[r2SCAN meta-GGA] Σ13 (431)[-111] symmetric tilt grain boundary in diamond-cubic Ge (remark: not checked against measurements): work of separation = 1.83 J/m²
[CCSD(T)//ωB97X-D3(BJ)] gas-phase negative-ion formation process ZrS + e⁻ → S + Zr⁻ (remark: not checked against measurements; some of this molecule's thresholds have a large triples correction; a ground state's spin is unsure; an atom's spin-orbit lowering may be too small): thermochemical threshold energy at 0 K = 5.25 eV